First-principles data

With HSE06, we obtain for LuCuIn₃ (I4mm) a near-Fermi-level density of states (DOS, window half-width ≈ 0.2 eV) of 0.192 states/eV per atom.